First-principles data

compound, space group, expt., theory, result
Cs2Pd3PtSe6, R-3m, -, r2SCAN meta-GGA, ρ 6.06 g cm⁻³; energy above the lowest-energy combination of other phases -3 meV atom⁻¹; E_coh per atom 3.64 eV/atom
monoclinic Nb₂Ti, No. 11, -, r2SCAN+rVV10, ρ 7.38 g cm⁻³; energy above the lowest-energy combination of other phases 26 meV atom⁻¹; E_coh per atom 6.13 eV/atom; density of states at the Fermi level 1.28 per eV per atom
monoclinic V₂SiB₂O₁₀, No. 5, -, r2SCAN+U, ρ 2.45 g cm⁻³; energy above the lowest-energy combination of other phases 25 meV atom⁻¹
orthorhombic AlTcReB₂, No. 63, -, r2SCAN meta-GGA, ρ 10.51 g cm⁻³; energy above the lowest-energy combination of other phases 82 meV atom⁻¹; E_coh per atom 6.34 eV/atom; density of states at the Fermi level 0.31 per eV per atom
K2HgSn, Cmcm, -, r2SCAN meta-GGA, ρ 4.39 g cm⁻³; energy above the lowest-energy combination of other phases -11 meV atom⁻¹; E_coh per atom 1.69 eV/atom
B4 MgS, -, "MgS (Fm-3m): cohesive energy 739 kJ/mol (heats of formation); MgS (NaCl type, Fm-3m): density 2.66 g/cm³", r2SCAN meta-GGA, ρ 2.06 g cm⁻³; energy above the lowest-energy combination of other phases 23 meV atom⁻¹; E_coh per atom 3.99 eV/atom
tetragonal CrAgOF₄, No. 85, -, r2SCAN meta-GGA, ρ 4.07 g cm⁻³; energy above the lowest-energy combination of other phases 42 meV atom⁻¹; E_coh per atom 3.91 eV/atom
monoclinic ZrBiYPbO₆, No. 13, -, r2SCAN+rVV10, ρ 7.63 g cm⁻³; energy above the lowest-energy combination of other phases 60 meV atom⁻¹; E_coh per atom 5.95 eV/atom
hexagonal Ni₃MgGe₂, No. 183, -, r2SCAN meta-GGA, ρ 6.77 g cm⁻³; E_coh per atom 4.18 eV/atom; density of states at the Fermi level 0.552 per eV per atom
cubic Ga₄Mg₇Ba₂K₂F₂₄, No. 227, -, r2SCAN meta-GGA, ρ 3.98 g cm⁻³; energy above the lowest-energy combination of other phases 115 meV atom⁻¹; E_coh per atom 4.62 eV/atom
cubic Cu₃Mn, No. 221, -, r2SCAN meta-GGA, ρ 8.23 g cm⁻³; energy above the lowest-energy combination of other phases 51 meV atom⁻¹; E_coh per atom 3.72 eV/atom; density of states at the Fermi level 0.45 per eV per atom
nickeline (NiAs), -, density 7.8 g/cm³ (niccolite), r2SCAN meta-GGA, ρ 7.87 g cm⁻³; energy above the lowest-energy combination of other phases 8 meV atom⁻¹; E_coh per atom 4.05 eV/atom; density of states at the Fermi level 0.46 per eV per atom
trigonal Cu₃RbO₂, No. 164, -, r2SCAN+U, ρ 4.42 g cm⁻³; energy above the lowest-energy combination of other phases 0 meV atom⁻¹
trigonal Be₃AuPd₂, No. 164, -, r2SCAN meta-GGA, ρ 10.35 g cm⁻³; energy above the lowest-energy combination of other phases 18 meV atom⁻¹; E_coh per atom 4.25 eV/atom; density of states at the Fermi level 0.34 per eV per atom
orthorhombic TiHfZn₂N₄, No. 31, -, r2SCAN meta-GGA, ρ 6.80 g cm⁻³; energy above the lowest-energy combination of other phases 25 meV atom⁻¹; E_coh per atom 5.24 eV/atom
tetragonal HfCdN₂, No. 122, -, r2SCAN+rVV10, ρ 8.60 g cm⁻³; energy above the lowest-energy combination of other phases 177 meV atom⁻¹; E_coh per atom 5.37 eV/atom
orthorhombic HfPbS₃, No. 63, "HfPbS3 (orthorhombic, Pnma): density 6.84 g/cm³ (X-ray density)", r2SCAN+rVV10, ρ 7.08 g cm⁻³; energy above the lowest-energy combination of other phases 14 meV atom⁻¹; E_coh per atom 5.16 eV/atom
cubic HgBr₂, No. 205, "HgBr2 (Cmc21): cohesive energy 1.57 eV per atom (heats of formation); HgBr2 (rhombic, Cmc21): density 6.109 g/cm³ (298 K)", r2SCAN+rVV10, ρ 7.22 g cm⁻³; E_coh per atom 1.68 eV/atom
tetragonal Zr₂YN₃, No. 139, -, r2SCAN meta-GGA, ρ 6.77 g cm⁻³; energy above the lowest-energy combination of other phases 46 meV atom⁻¹; E_coh per atom 6.90 eV/atom; density of states at the Fermi level 0.25 per eV per atom
cubic BeNi₂Li, No. 225, -, DFT (PBEsol), ρ 5.98 g cm⁻³; energy above the lowest-energy combination of other phases 84 meV atom⁻¹; density of states at the Fermi level 0.33 per eV per atom
cubic Bi₃Sn₄, No. 220, -, r2SCAN+rVV10, ρ 8.72 g cm⁻³; energy above the lowest-energy combination of other phases 138 meV atom⁻¹; E_coh per atom 2.93 eV/atom; density of states at the Fermi level 0.51 per eV per atom
Mg2AlTaN4, Pmn21, -, r2SCAN meta-GGA, ρ 5.26 g cm⁻³; energy above the lowest-energy combination of other phases 54 meV atom⁻¹; E_coh per atom 5.61 eV/atom
tetragonal Tc₄MoSi₃, No. 140, -, r2SCAN meta-GGA, ρ 8.83 g cm⁻³; energy above the lowest-energy combination of other phases 20 meV atom⁻¹; E_coh per atom 6.01 eV/atom; density of states at the Fermi level 0.77 per eV per atom
cubic AgS, No. 216, -, r2SCAN meta-GGA, ρ 5.15 g cm⁻³; energy above the lowest-energy combination of other phases 228 meV atom⁻¹; E_coh per atom 2.77 eV/atom; density of states at the Fermi level 0.94 per eV per atom
cubic ScHS, No. 198, -, r2SCAN meta-GGA, ρ 2.97 g cm⁻³; energy above the lowest-energy combination of other phases 113 meV atom⁻¹; E_coh per atom 4.56 eV/atom
V6AlAs, F4132, -, r2SCAN meta-GGA, ρ 6.32 g cm⁻³; energy above the lowest-energy combination of other phases 58 meV atom⁻¹; E_coh per atom 4.64 eV/atom; density of states at the Fermi level 1.46 per eV per atom
La2BiO2, Cmce, -, r2SCAN+rVV10, ρ 7.33 g cm⁻³; energy above the lowest-energy combination of other phases -108 meV atom⁻¹; E_coh per atom 6.29 eV/atom
Zn2PtO4, Cmmm, -, r2SCAN meta-GGA, ρ 8.13 g cm⁻³; energy above the lowest-energy combination of other phases 86 meV atom⁻¹; E_coh per atom 4.00 eV/atom
LaScSe3, Pnma, -, r2SCAN meta-GGA, ρ 5.38 g cm⁻³; energy above the lowest-energy combination of other phases -10 meV atom⁻¹; E_coh per atom 5.29 eV/atom
GaSiCN, P3m1, -, r2SCAN meta-GGA, ρ 4.77 g cm⁻³; energy above the lowest-energy combination of other phases 96 meV atom⁻¹; E_coh per atom 5.47 eV/atom
(NO)F·4HF, Cc, -, r2SCAN+rVV10, ρ 1.82 g cm⁻³; energy above the lowest-energy combination of other phases -13 meV atom⁻¹; E_coh per atom 3.33 eV/atom
Ca2OBr2, P21/m, -, r2SCAN meta-GGA, ρ 3.24 g cm⁻³; energy above the lowest-energy combination of other phases 20 meV atom⁻¹; E_coh per atom 4.59 eV/atom